Computed values

Within ωB97X-D3(BJ), the abstraction SiH<sub>3</sub>N(CH<sub>3</sub>)<sub>2</sub>(g) + OH(g) → SiH<sub>2</sub>N(CH<sub>3</sub>)<sub>2</sub>(g) + H<sub>2</sub>O(g) is found to have a O-H distance (new bond in the second product) of 0.96 Å, a O-H Mayer bond order (new bond in the second product) of 1.00 and a Hirshfeld charge on the O in the second product of -0.33 e.